Simulation summary

r²SCAN with a full core hole run on low-density amorphous InGaZnO4 (5.24 g/cm³), O atom (neighbours Ga at 1.87 Å (which has 4 O), In at 2.03 Å (5 O), In at 2.19 Å (5 O); 2.39 Å from the defect) at an O vacancy (charge +2; the missing O was bonded to 1 In and 2 Zn; nearest metals Zn at 2.2 Å, In at 2.4 Å, Zn at 3.0 Å, Ga at 3.1 Å and Ga at 3.2 Å), broadening of 1 eV, energy axis shifted so the ZnO peak matches experiment (remark: such values missed their lab check; a learned potential made the glass) finished: oxygen K-edge XAS onset (0.25 Mb cross-section threshold) = 530.83 eV, O K-edge XAS centroid (528–548 eV) = 538.16 eV, energy position of peak 1 of 2 in the O K-edge X-ray absorption near-edge structure = 532.6 eV, energy of the 2nd of 2 maxima in the oxygen K-edge X-ray absorption spectrum = 536.2 eV
r²SCAN with a full core hole run on gallium zinc oxide (amorphous, 1 Ga per 2 Zn), O atom (neighbours Zn at 1.95 Å (which has 4 O), Zn at 1.95 Å (4 O), Zn at 1.99 Å (3 O), Zn at 2.06 Å (4 O); 2.98 Å from the defect) at an O vacancy (charge 0; the missing O was bonded to 1 Ga and 2 Zn; nearest metals Zn at 1.3 Å, Ga at 1.6 Å, Zn at 1.7 Å, Zn at 3.4 Å and Ga at 3.5 Å), broadening of 1 eV, energy axis shifted so the ZnO peak matches experiment (remark: such values missed their lab check; a learned potential made the glass) finished: oxygen K-edge XAS onset (0.25 Mb cross-section threshold) = 531.81 eV, O K-edge XAS centroid (528–548 eV) = 538.88 eV, energy position of peak 1 of 3 in the O K-edge X-ray absorption near-edge structure = 534.1 eV, energy of the 2nd of 3 maxima in the oxygen K-edge X-ray absorption spectrum = 537.3 eV, E_peak (O K-edge absorption, peak 3 of 3) = 539.4 eV
r²SCAN with a full core hole run on gallium zinc oxide (amorphous, 5 Ga per 1 Zn), mean spectrum of 8 random O atoms, sample 8, generated by quenching, no defect introduced, smeared by 1 eV, energy axis anchored to the peak position measured for ZnO (remark: such values missed their lab check; a learned potential made the glass) finished: oxygen K-edge XAS onset (0.25 Mb cross-section threshold) = 532.79 eV, O K-edge XAS centroid (528–548 eV) = 538.80 eV, X-ray energy at which the O K-edge absorption has its only peak = 534.7 eV